Relaxed structures from a DFT study of a neutral Ge atom on In's site in clean InAs(110)

They can include metastable forms and reference structures, such as a clean host or a free molecule. Learned potentials proposed many of the starting structures, and made any amorphous part.

A slab (As54GeH12In53, net moment 1 μB), relaxed in r2SCAN+rVV10 with the first 24 atoms held:
120
Lattice="12.9031 0 0 0 12.1652 0 0 0 32.5" pbc="T T F"
H 0 1.01 6
H 4.301 1.01 6
H 8.602 1.01 6
H 0 7.093 6
H 4.301 7.093 6
H 8.602 7.093 6
H 2.151 3.679 6.18
H 6.452 3.679 6.18
H 10.753 3.679 6.18
H 2.151 9.761 6.18
H 6.452 9.761 6.18
H 10.753 9.761 6.18
In 0 0 7.429
In 4.301 0 7.429
In 8.602 0 7.429
As 2.151 4.562 7.429
As 6.452 4.562 7.429
As 10.753 4.562 7.429
In 0 6.083 7.429
In 4.301 6.083 7.429
In 8.602 6.083 7.429
As 2.151 10.645 7.429
As 6.452 10.645 7.429
As 10.753 10.645 7.429
In 2.15 2.936 9.519
In 6.452 2.936 9.519
In 10.753 2.937 9.52
In 2.15 9.021 9.521
In 6.452 9.021 9.521
In 10.753 9.021 9.52
As 0 1.415 9.617
As 4.301 1.415 9.616
As 8.602 1.415 9.617
As 0 7.499 9.616
As 4.301 7.5 9.615
As 8.602 7.499 9.616
As 2.151 4.446 11.689
As 6.451 4.446 11.689
As 10.753 4.444 11.694
In 0 5.964 11.745
In 4.301 5.965 11.744
In 8.602 5.964 11.745
As 2.15 10.528 11.695
As 6.452 10.528 11.695
As 10.753 10.528 11.694
In 0 12.047 11.748
In 4.301 12.046 11.747
In 8.602 12.047 11.748
As 0 1.413 13.883
As 4.301 1.414 13.878
As 8.602 1.413 13.883
In 2.15 2.935 13.851
In 6.452 2.935 13.851
In 10.753 2.933 13.858
As -0.001 7.493 13.88
As 4.301 7.495 13.878
As 8.603 7.493 13.88
In 2.149 9.014 13.857
In 6.453 9.014 13.857
In 10.753 9.013 13.856
As 2.15 4.448 16.012
As 6.452 4.448 16.012
As 10.753 4.439 16.027
In 4.301 5.97 16.019
In 8.606 5.967 16.021
In 12.899 5.967 16.021
As 2.149 10.528 16.019
As 6.453 10.528 16.019
As 10.753 10.528 16.017
In 4.301 12.046 16.014
In 8.603 12.048 16.021
In 12.902 12.048 16.021
As -0.001 1.403 18.168
As 4.301 1.411 18.153
As 8.603 1.403 18.168
In 2.146 2.925 18.168
In 6.456 2.926 18.168
In 10.752 2.93 18.197
As 4.301 7.504 18.157
As 8.607 7.508 18.154
As 12.898 7.508 18.154
In 2.15 9.024 18.19
In 6.452 9.024 18.19
In 10.753 9.038 18.196
As 2.137 4.436 20.323
As 6.465 4.436 20.323
In 4.301 5.929 20.26
In 8.611 5.977 20.282
In 12.895 5.977 20.282
In 4.301 12.046 20.285
In 0.015 12.059 20.32
In 8.587 12.059 20.32
As 10.753 4.432 20.363
As 2.159 10.501 20.374
As 6.443 10.501 20.374
As 10.753 10.536 20.369
As 4.301 1.426 22.44
As 4.301 7.414 22.45
As 8.604 7.518 22.438
As 12.901 7.518 22.438
As 0.03 1.461 22.47
As 8.572 1.461 22.47
In 2.198 3.007 22.557
In 6.405 3.007 22.557
In 10.753 2.951 22.585
In 2.174 9.007 22.594
In 6.427 9.007 22.594
In 10.753 9.047 22.583
In 0.008 11.623 24.14
In 4.301 11.617 24.147
In 8.593 11.623 24.14
In 0.036 5.554 24.153
In 8.566 5.554 24.153
Ge 4.301 5.887 24.376
As 2.343 4.426 24.793
As 6.259 4.426 24.793
As 10.753 4.277 24.887
As 2.154 10.332 24.89
As 6.448 10.332 24.89
As 10.753 10.356 24.887

A slab (As54GeH12In53, net moment 1 μB), relaxed in r2SCAN+rVV10 with the first 24 atoms held:
120
Lattice="12.9031 0 0 0 12.1652 0 0 0 32.5" pbc="T T F"
H 0 1.01 6
H 4.301 1.01 6
H 8.602 1.01 6
H 0 7.093 6
H 4.301 7.093 6
H 8.602 7.093 6
H 2.151 3.679 6.18
H 6.452 3.679 6.18
H 10.753 3.679 6.18
H 2.151 9.761 6.18
H 6.452 9.761 6.18
H 10.753 9.761 6.18
In 0 0 7.429
In 4.301 0 7.429
In 8.602 0 7.429
As 2.151 4.562 7.429
As 6.452 4.562 7.429
As 10.753 4.562 7.429
In 0 6.083 7.429
In 4.301 6.083 7.429
In 8.602 6.083 7.429
As 2.151 10.645 7.429
As 6.452 10.645 7.429
As 10.753 10.645 7.429
In 2.151 2.939 9.522
In 6.452 2.938 9.52
In 10.752 2.938 9.52
In 2.151 9.02 9.52
In 6.452 9.02 9.52
In 10.753 9.02 9.52
As 0 1.417 9.616
As 4.301 1.417 9.616
As 8.602 1.417 9.616
As 0 7.499 9.616
As 4.301 7.499 9.616
As 8.602 7.499 9.617
As 2.15 4.445 11.698
As 6.451 4.447 11.693
As 10.753 4.447 11.693
In 0.001 5.965 11.746
In 4.3 5.965 11.746
In 8.602 5.966 11.747
As 2.151 10.528 11.693
As 6.452 10.527 11.694
As 10.753 10.527 11.694
In 0 12.047 11.744
In 4.301 12.047 11.744
In 8.602 12.046 11.745
As -0.001 1.414 13.877
As 4.302 1.414 13.877
As 8.602 1.413 13.878
In 2.15 2.933 13.863
In 6.452 2.933 13.855
In 10.752 2.933 13.855
As 0 7.495 13.881
As 4.301 7.495 13.881
As 8.602 7.495 13.882
In 2.15 9.015 13.856
In 6.451 9.016 13.858
In 10.753 9.016 13.857
As 2.151 4.442 16.032
As 6.451 4.446 16.019
As 10.753 4.446 16.019
In 0.001 5.966 16.019
In 4.3 5.966 16.02
In 8.602 5.967 16.022
As 2.151 10.53 16.019
As 6.452 10.526 16.023
As 10.752 10.526 16.022
In 4.303 12.048 16.012
In 8.602 12.049 16.016
In 12.901 12.048 16.012
As 4.306 1.416 18.151
As 8.602 1.418 18.155
As 12.899 1.416 18.151
In 2.151 2.928 18.198
In 6.454 2.942 18.189
In 10.75 2.942 18.189
As 0.007 7.489 18.162
As 4.294 7.489 18.162
As 8.602 7.502 18.159
In 2.15 9.017 18.183
In 6.444 9.015 18.191
In 10.76 9.016 18.19
In 0.003 5.966 20.307
In 4.297 5.965 20.307
In 8.602 5.981 20.294
In 8.602 12.048 20.282
In 0.003 12.054 20.279
In 4.299 12.053 20.28
As 2.15 4.392 20.412
As 6.452 4.441 20.36
As 10.752 4.441 20.36
As 2.151 10.516 20.355
As 6.449 10.517 20.359
As 10.756 10.518 20.359
As 8.603 1.436 22.426
As 0.053 1.482 22.415
As 4.249 1.48 22.416
Ge 2.151 2.904 22.473
As 0.004 7.519 22.455
As 4.297 7.519 22.455
As 8.603 7.517 22.459
In 6.444 2.963 22.578
In 10.761 2.965 22.579
In 6.45 9.049 22.587
In 10.755 9.049 22.587
In 2.151 9.051 22.586
In 4.312 5.519 24.116
In 12.892 5.521 24.117
In 8.603 11.641 24.133
In 0.018 11.662 24.126
In 4.286 11.66 24.126
In 8.602 5.541 24.161
As 2.15 4.13 24.645
As 6.448 4.252 24.897
As 10.756 4.253 24.898
As 2.151 10.368 24.889
As 6.439 10.382 24.881
As 10.768 10.384 24.88

A slab (As54GeH12In53, net moment 1 μB), relaxed in r2SCAN+rVV10 with the first 24 atoms held:
120
Lattice="12.9031 0 0 0 12.1652 0 0 0 32.5" pbc="T T F"
H 0 1.01 6
H 4.301 1.01 6
H 8.602 1.01 6
H 0 7.093 6
H 4.301 7.093 6
H 8.602 7.093 6
H 2.151 3.679 6.18
H 6.452 3.679 6.18
H 10.753 3.679 6.18
H 2.151 9.761 6.18
H 6.452 9.761 6.18
H 10.753 9.761 6.18
In 0 0 7.429
In 4.301 0 7.429
In 8.602 0 7.429
As 2.151 4.562 7.429
As 6.452 4.562 7.429
As 10.753 4.562 7.429
In 0 6.083 7.429
In 4.301 6.083 7.429
In 8.602 6.083 7.429
As 2.151 10.645 7.429
As 6.452 10.645 7.429
As 10.753 10.645 7.429
In 2.15 2.938 9.521
In 6.452 2.938 9.521
In 10.753 2.937 9.52
In 2.151 9.02 9.52
In 6.451 9.019 9.519
In 10.753 9.02 9.521
As 0 1.416 9.617
As 4.301 1.417 9.616
As 8.602 1.416 9.617
As 0 7.499 9.616
As 4.301 7.498 9.617
As 8.602 7.499 9.616
As 2.15 4.446 11.694
As 6.452 4.446 11.694
As 10.753 4.445 11.693
In -0.001 5.965 11.745
In 8.603 5.965 11.746
As 2.15 10.528 11.693
As 6.452 10.528 11.692
As 10.753 10.528 11.694
In 0 12.047 11.747
In 4.301 12.046 11.744
In 8.602 12.047 11.747
In 4.301 5.966 11.75
As 0 1.409 13.883
As 4.301 1.411 13.879
As 8.602 1.409 13.883
In 2.149 2.929 13.853
In 6.453 2.929 13.853
In 10.753 2.93 13.854
As 4.301 7.496 13.887
As 8.604 7.498 13.878
As 12.901 7.498 13.878
In 2.15 9.016 13.855
In 6.452 9.016 13.855
In 10.753 9.025 13.862
As 2.149 4.445 16.016
As 6.454 4.445 16.016
As 10.753 4.441 16.018
In 4.301 5.958 16.021
In 8.605 5.965 16.012
In 12.9 5.965 16.012
As 2.154 10.52 16.023
As 6.448 10.52 16.023
As 10.753 10.54 16.027
In 4.301 12.044 16.016
In 0.009 12.056 16.033
In 8.593 12.056 16.033
As 0.014 1.434 18.171
As 4.301 1.414 18.154
As 8.589 1.433 18.171
In 10.753 2.938 18.191
In 2.171 2.958 18.196
In 6.432 2.958 18.196
As 4.301 7.449 18.203
As -0.001 7.495 18.15
As 8.603 7.494 18.15
In 2.156 9.006 18.189
In 6.447 9.006 18.189
In 10.753 9.021 18.185
In 0.012 5.97 20.284
Ge 4.301 5.974 20.263
In 8.591 5.97 20.284
As 2.153 10.515 20.345
As 6.45 10.515 20.345
In 0.001 12.054 20.292
In 4.301 12.054 20.288
In 8.602 12.054 20.292
As 10.753 4.429 20.361
As 2.237 4.493 20.365
As 6.366 4.493 20.365
As 10.753 10.517 20.352
As 4.301 7.421 22.337
As 0.02 1.431 22.445
As 4.301 1.431 22.446
As 8.583 1.43 22.445
As 8.607 7.502 22.438
As 12.899 7.502 22.438
In 2.164 9.002 22.537
In 6.438 9.002 22.537
In 10.753 2.935 22.582
In 2.17 2.985 22.592
In 6.433 2.986 22.592
In 10.753 9.037 22.572
In 8.607 5.532 24.147
In 12.899 5.532 24.147
In 0.01 11.599 24.132
In 4.301 11.599 24.125
In 8.592 11.599 24.132
In 4.301 5.567 24.182
As 10.753 4.249 24.889
As 2.151 4.276 24.904
As 6.451 4.276 24.904
As 2.164 10.294 24.853
As 6.438 10.294 24.853
As 10.753 10.332 24.883

A slab (As54GeH12In53, net moment 1 μB), relaxed in r2SCAN+rVV10 with the first 24 atoms held:
120
Lattice="12.9031 0 0 0 12.1652 0 0 0 32.5" pbc="T T F"
H 0 1.01 6
H 4.301 1.01 6
H 8.602 1.01 6
H 0 7.093 6
H 4.301 7.093 6
H 8.602 7.093 6
H 2.151 3.679 6.18
H 6.452 3.679 6.18
H 10.753 3.679 6.18
H 2.151 9.761 6.18
H 6.452 9.761 6.18
H 10.753 9.761 6.18
In 0 0 7.429
In 4.301 0 7.429
In 8.602 0 7.429
As 2.151 4.562 7.429
As 6.452 4.562 7.429
As 10.753 4.562 7.429
In 0 6.083 7.429
In 4.301 6.083 7.429
In 8.602 6.083 7.429
As 2.151 10.645 7.429
As 6.452 10.645 7.429
As 10.753 10.645 7.429
In 2.151 2.94 9.525
In 6.452 2.937 9.52
In 10.752 2.937 9.52
In 2.151 9.019 9.519
In 6.451 9.02 9.521
In 10.753 9.02 9.521
As 0.001 1.417 9.616
As 4.301 1.417 9.616
As 8.602 1.416 9.617
As 0 7.498 9.617
As 4.301 7.498 9.617
As 8.602 7.499 9.616
As 2.15 4.444 11.705
As 6.452 4.448 11.691
As 10.752 4.448 11.691
In 0.002 5.964 11.747
In 4.299 5.964 11.747
In 8.602 5.969 11.749
As 2.151 10.526 11.693
As 6.45 10.524 11.696
As 10.754 10.524 11.696
In 0 12.045 11.743
In 4.301 12.045 11.743
In 8.602 12.043 11.744
In 6.454 2.932 13.85
In 10.75 2.932 13.85
As 4.303 1.413 13.877
As 8.602 1.41 13.877
As 12.901 1.413 13.877
In 2.15 2.927 13.87
As 0.006 7.485 13.887
As 4.295 7.485 13.887
As 8.602 7.502 13.882
In 2.15 9.011 13.854
In 6.443 9.016 13.865
In 10.761 9.016 13.865
As 6.453 4.442 16.015
As 10.752 4.442 16.015
In 0.006 5.951 16.027
In 4.295 5.951 16.027
In 8.602 5.967 16.014
As 2.151 10.526 16.018
As 6.442 10.542 16.024
As 10.762 10.542 16.024
In 8.602 12.05 16.018
In 0.015 12.065 16.023
In 4.286 12.065 16.023
As 2.151 4.393 16.087
As -0.001 7.499 18.15
As 4.302 7.499 18.15
As 8.602 1.421 18.152
As 0.075 1.472 18.154
As 4.226 1.471 18.154
Ge 2.15 2.937 18.179
In 6.44 2.941 18.185
In 10.764 2.941 18.185
As 8.602 7.499 18.151
In 2.151 9.019 18.185
In 6.453 9.024 18.183
In 10.751 9.024 18.182
As 2.151 4.38 20.275
In 0.004 5.95 20.263
In 4.298 5.95 20.263
In 8.602 5.97 20.281
As 6.444 10.528 20.344
As 10.761 10.528 20.344
In 0.013 12.064 20.273
In 4.289 12.064 20.273
In 8.602 12.052 20.279
As 6.454 4.429 20.357
As 10.751 4.429 20.357
As 2.151 10.515 20.353
As 4.305 1.424 22.438
As 8.602 1.421 22.442
As 12.9 1.424 22.438
As 0.006 7.502 22.419
As 4.296 7.502 22.419
As 8.602 7.517 22.432
In 2.151 2.945 22.55
In 6.455 2.952 22.581
In 10.75 2.952 22.581
In 2.151 9.033 22.575
In 6.444 9.039 22.563
In 10.76 9.039 22.563
In 4.303 5.54 24.132
In 8.602 5.545 24.138
In 12.902 5.54 24.132
In 0 11.617 24.144
In 4.301 11.617 24.144
In 8.602 11.614 24.148
As 2.151 4.254 24.858
As 6.452 4.263 24.886
As 10.753 4.263 24.886
As 2.151 10.336 24.885
As 6.449 10.332 24.882
As 10.756 10.333 24.882

A slab (As54GeH12In53, net moment 1 μB), relaxed in r2SCAN+rVV10 with the first 24 atoms held:
120
Lattice="12.9031 0 0 0 12.1652 0 0 0 32.5" pbc="T T F"
H 0 1.01 6
H 4.301 1.01 6
H 8.602 1.01 6
H 0 7.093 6
H 4.301 7.093 6
H 8.602 7.093 6
H 2.151 3.679 6.18
H 6.452 3.679 6.18
H 10.753 3.679 6.18
H 2.151 9.761 6.18
H 6.452 9.761 6.18
H 10.753 9.761 6.18
In 0 0 7.429
In 4.301 0 7.429
In 8.602 0 7.429
As 2.151 4.562 7.429
As 6.452 4.562 7.429
As 10.753 4.562 7.429
In 0 6.083 7.429
In 4.301 6.083 7.429
In 8.602 6.083 7.429
As 2.151 10.645 7.429
As 6.452 10.645 7.429
As 10.753 10.645 7.429
In 2.15 2.938 9.527
In 6.454 2.935 9.517
In 10.75 2.935 9.516
In 2.151 9.015 9.517
In 6.445 9.02 9.524
In 10.759 9.02 9.524
As 0 1.419 9.614
As 4.301 1.419 9.614
As 8.602 1.413 9.617
As 0.005 7.489 9.622
As 4.296 7.489 9.622
As 8.602 7.503 9.615
As 6.453 4.443 11.688
As 10.752 4.443 11.688
In 8.602 5.967 11.742
As 2.151 10.525 11.69
As 6.441 10.538 11.695
As 10.763 10.539 11.695
In 8.602 12.043 11.747
In 0.014 12.061 11.75
As 2.15 4.399 11.751
In 0.005 5.95 11.752
In 4.297 5.95 11.753
In 4.287 12.062 11.751
Ge 2.15 2.927 13.844
In 2.15 9.01 13.849
In 10.753 9.017 13.85
As 8.602 1.415 13.874
As 0.069 1.46 13.878
As 4.231 1.461 13.878
In 6.439 2.934 13.852
In 10.764 2.935 13.851
As 4.302 7.493 13.874
As 8.602 7.496 13.874
As 12.902 7.492 13.874
In 6.451 9.018 13.851
As 2.15 4.382 15.933
As 6.453 4.441 16.015
As 10.752 4.44 16.015
In 0.009 5.944 15.999
In 4.292 5.944 15.997
In 8.602 5.967 16.013
As 2.15 10.521 16.012
As 6.443 10.538 16.006
As 10.759 10.538 16.005
In 8.601 12.048 16.01
In 0.013 12.058 16.01
In 4.286 12.059 16.008
As 8.601 1.41 18.149
As 0.006 7.483 18.137
As 4.294 7.482 18.136
As 8.601 7.499 18.146
As 4.302 1.413 18.151
As 12.902 1.413 18.15
In 2.15 2.929 18.16
In 6.453 2.933 18.183
In 10.75 2.933 18.183
In 2.151 9.011 18.181
In 6.442 9.014 18.169
In 10.76 9.014 18.169
As 2.15 4.43 20.331
As 6.451 4.432 20.349
As 10.752 4.432 20.349
In 0.001 5.967 20.278
In 4.299 5.967 20.278
In 8.602 5.968 20.278
As 2.151 10.512 20.346
As 6.45 10.509 20.342
As 10.755 10.509 20.343
In -0.001 12.048 20.283
In 4.302 12.048 20.283
In 8.602 12.043 20.28
As 0 1.425 22.436
As 4.3 1.425 22.436
As 8.601 1.422 22.434
As -0.001 7.507 22.433
As 4.3 7.508 22.433
As 8.601 7.508 22.434
In 2.15 2.957 22.558
In 6.451 2.953 22.57
In 10.751 2.953 22.57
In 2.149 9.035 22.57
In 6.45 9.038 22.567
In 10.752 9.037 22.568
In -0.001 5.536 24.138
In 4.301 5.535 24.138
In 8.601 5.536 24.139
In -0.001 11.618 24.141
In 4.3 11.618 24.14
In 8.601 11.618 24.141
As 2.15 4.256 24.874
As 6.452 4.256 24.88
As 10.752 4.257 24.88
As 2.15 10.338 24.88
As 6.451 10.338 24.88
As 10.752 10.338 24.881
